First-principles data

When WBr2Cl2 [C2/m] is calculated with r²SCAN+U+rVV10 shifted to the HSE06 gap, the static refractive index n(0) is 2.26, the clamped-ion dielectric permittivity ε(∞) is 5.13, the 589 nm refractive index is 2.56, the birefringence in the long-wavelength limit is 0.235, the optical anisotropy Δn (589 nm) is 0.577 and the optical absorption edge at 1 μm⁻¹ (direct transitions only) is 1.43 eV.

When CsMnIO₆ [P312] is calculated with DFT-r2SCAN, the avg. Bader charge (Cs) is 0.93 e, the avg. Bader charge (Mn) is 1.98 e, the avg. Bader charge (I) is 3.58 e and the avg. Bader charge (O) is -1.08 e.

When Zr₆C₂ON₃ [C2/m] is calculated with DFT-r2SCAN, the shortest Zr–N bond length is 2.22 Å, the shortest Zr–C bond length is 2.28 Å and the shortest Zr–O bond length is 2.38 Å.

We ran r²SCAN+U on Ag₂FeSbO₆ [P2₁/c] and found that its Sb 5p PDOS per atom integrated over occupied states is 1.0, its centroid of the occupied Sb 5p PDOS (E_VBM = 0) is -5.25 eV, its O 2p PDOS per atom integrated over occupied states is 5.1 and its centroid of the occupied O 2p PDOS (E_VBM = 0) is -3.10 eV.

When PbSn₃Te₄ [Pm-3m] is calculated with r²SCAN+rVV10, the ratio of bulk modulus to shear modulus is 1.56, the longitudinal elastic wave velocity (vl) is 3.50 km/s, the transverse speed of sound is 2.06 km/s, the mean sound velocity vm is 2.28 km/s, the characteristic Debye temperature Θ is 213 K and the minimum phonon thermal conductivity is 0.42 W m⁻¹ K⁻¹.

We ran DFT-r2SCAN on La₂ZrN₂Te₂ [I4/mmm] and found that its hole effective mass in the ab plane is 0.47 m₀ and its c-axis hole effective mass is 0.52 m₀.

We ran DFT-r2SCAN on Ca3Au4In2 [C2/m] and found that its V/N is 23.8 Å³/atom.

We ran DFT-r2SCAN on Y₆AgIn [I4/mmm] and found that its shear modulus G is 29.9 GPa, its E-modulus is 75.0 GPa, its Poisson's ratio is 0.25, its density is 5.35 g cm⁻³, its bulk modulus (K) is 50.6 GPa and its universal anisotropy index (5G_V/GR + KV/KR − 6) is 1.0.

When C21H30AgF6Sb [R3] is calculated with r²SCAN+SOC, the spin splitting of the valence band is 8 meV and the magnitude of the conduction-band spin splitting is 0.00 meV.

When ZrRuI₆ [P31m] is calculated with r²SCAN+rVV10, the splitting of the top two valence bands is 0.00 eV.

We ran DFT-r2SCAN on CaCuAuSi2 [I-4m2] and found that its imaginary part of the dielectric constant due to interband transitions at 3 eV is 14 and its imaginary part of the dielectric constant due to interband transitions at 5 eV is 6.2.

We ran DFT-r2SCAN on Ca₂Ni₃RuSi₄ [P-4m2] and found that its zz component of the Ca electric-field-gradient tensor in its principal axis system is 0.48 ×10²¹ V/m², its Ca quadrupolar asymmetry parameter ηQ is 0.54, its modulus of the calcium nuclear quadrupole coupling e²Qq/h is 0.472 MHz, its highest-frequency Ca NQR line is 0.098 MHz, its zz component of the Ru electric-field-gradient tensor in its principal axis system is 2.79 ×10²¹ V/m² and its Ru quadrupolar asymmetry parameter ηQ is 0.00.

We ran DFT-r2SCAN on Ni₂FeTe₂ [P2₁/m] and found that its Fermi-level DOS projected onto Ni 3d orbitals (per eV per Ni atom) is 0.50, its Fermi-level DOS projected onto Fe 3d orbitals (per eV per Fe atom) is 0.48, its Fermi-level DOS projected onto Te 5s orbitals (per eV per Te atom) is 0.015 and its Fermi-level DOS projected onto Te 5p orbitals (per eV per Te atom) is 0.28.

We ran DFT-r2SCAN on Ra2Mn2OSe2F2 [I4/mmm] and found that its avg. Bader charge (Ra) is 1.62 e, its avg. Bader charge (Mn) is 1.28 e, its avg. Bader charge (O) is -1.42 e, its avg. Bader charge (Se) is -1.32 e and its avg. Bader charge (F) is -0.87 e.

When Ir₂Al₈Ge [C2/m] is calculated with DFT-r2SCAN, the 450 nm reflectance is 59 %, the 550 nm reflectance is 55 %, the 633 nm reflectance is 54 % and the 650 nm reflectance is 53 %.

When Dy₃S₂Cl₅ [Pnma] is calculated with DFT-r2SCAN, the elastic constant C11 is 115 GPa, the elastic constant C12 is 36.2 GPa, the elastic constant C13 is 47.7 GPa, the elastic constant C22 is 68.7 GPa, the elastic constant C23 is 35.3 GPa and the elastic constant C33 is 88.6 GPa.